Calculated properties

DFT (r2SCAN) run on Ga₅NiLu₃ (P-62m) finished: ratio of the second-greatest to the greatest of the three principal plasma energies = 0.98, share of sunlight that a flat surface absorbs = 45 %, transmittance of daylight through a film 10 nm thick = 20 %, plasmonic quality −ε1/ε2 at 633 nm = 0.00, reflectance at 633 nm = 56 %, contrast of the reflectance between polarisations at 633 nm = 0 points
DFT (r2SCAN) run on Sb₄AsSe₇ (P-3m1) finished: ratio of the second-greatest to the greatest of the three principal plasma energies = 1, share of sunlight that a flat surface absorbs = 39 %, transmittance of daylight through a film 10 nm thick = 9 %, plasmonic quality −ε1/ε2 at 633 nm = 0.00, reflectance at 633 nm = 62 %, contrast of the reflectance between polarisations at 633 nm = 2 points
DFT (r2SCAN) run on Pd₆NbMg (Fm-3m) finished: ratio of the second-greatest to the greatest of the three principal plasma energies = 1, share of sunlight that a flat surface absorbs = 38 %, transmittance of daylight through a film 10 nm thick = 16 %, plasmonic quality −ε1/ε2 at 633 nm = 0.15, reflectance at 633 nm = 62 %, contrast of the reflectance between polarisations at 633 nm = 0 points
DFT (r2SCAN) run on 1T'-TaTe₂ finished: ratio of the second-greatest to the greatest of the three principal plasma energies = 0.42, share of sunlight that a flat surface absorbs = 56 %, plasmonic quality −ε1/ε2 at 1550 nm = 0.00, reflectance at 1550 nm = 58 %, contrast of the reflectance between polarisations at 1550 nm = 28 points